Calculated properties

1. CdGe3I8 (R-3m): DFT-LDA mean electron effective mass 0.30 electron masses
2. PbSnSTe (P2/m): GAM (remark: doubtful) mean electron effective mass 0.15 electron masses
3. sodium ruthenium fluoride NaRuF6 (P312): r²SCAN (remark: doubtful) mean electron effective mass 8.50 electron masses
4. strontium calcium oxide SrCa2O3 (P-3m1): DFT-LDA mean electron effective mass 0.52 electron masses
5. Ge2LaNbO6 (R3): r²SCAN (remark: doubtful) mean electron effective mass 2.97 electron masses
6. In2C3N6 (C2/m): r²SCAN mean electron effective mass 0.62 electron masses
7. Cd2Zn2S3Se (Amm2): HSE mean electron effective mass 0.17 electron masses
8. calcium aluminum niobium oxide Ca2AlNbO6 (Fm-3m): GGA-PBEsol mean electron effective mass 0.79 electron masses
9. Cd5ZnS5Se (P3m1): GGA-PBEsol mean electron effective mass 0.11 electron masses
10. Ti2N2O (Cmc21): OFR2 mean electron effective mass 0.94 electron masses
11. ordered MgInI0.5Br1.5Cl (Fmmm): MS2 mean electron effective mass 0.32 electron masses
12. CuBSSe (I2_12_12_1): GGA-PBEsol (remark: doubtful: two programs disagree under PBEsol) mean electron effective mass 0.39 electron masses
13. Ba2Pb2SbSe2Br (I4/mmm): optB88-vdW (remark: doubtful: the gap is so narrow that the bands may be inverted) mean electron effective mass 0.18 electron masses
14. Sr2SiO4 (I4/mmm): mBJ mean electron effective mass 0.62 electron masses
15. ordered AgBTe1.5Se0.5 (C2): DFT-LDA mean electron effective mass 0.23 electron masses
16. AlAgSeS (P3m1): r2SCAN+SOC mean electron effective mass 0.17 electron masses